Calculated properties

Crystal & Case & Method & Maximum harmonic frequency ω$_{max}$ [cm^-1] \\
\hline
neutral complex [BiCl$_{2}$(OH)(H$_{2}$O)$_{2}$] in water & distorted square-based pyramid, 2S+1 = 1 & B3LYP-D4/C-PCM with no outer waters & 3824 \\
aqueous [Co(C6H5N3)(H2O)5]²⁺ & octahedral, quartet, ligand bound by 1 ring N, protonated at ring N; ligand, in any protonation state: benzotriazole & B3LYP-D4/C-PCM with no outer waters & 3828 \\
aqueous [InCl3(H2O)3] & distorted octahedral, singlet & B3LYP-D4/C-PCM with no outer waters & 3809 \\
neutral complex [Cd(HPO$_{4}$)(H$_{2}$O)$_{5}$] in water & distorted octahedral, singlet, ligand bound by 1 phosphoryl O, protonated at phosphoryl O; ligand, in any protonation state: phosphate & B3LYP-D4/C-PCM with no outer waters & 3824 \\